{"compound": "monoclinic HfO2", "system": "complex of N replacing O and F at an interstitial site, charge -1, spin 1/2, on the O site with 3 Hf at a mean 2.08 Å, about C1 symmetry, nucleus: Hf with 6 O at 2.04 to 2.27 Å and 1 N at 2.15 Å, 2.15 Å from the atom with the most spin", "method": "DD-PBE0 on HSE06 geometries", "remark": "this charge is never the stable one; the isotropic part lacks core polarization", "isotropic ¹⁷⁷Hf hyperfine coupling a [MHz]": -18.0, "axial ¹⁷⁷Hf hyperfine coupling b (A∥ = a + 2b) [MHz]": -0.60}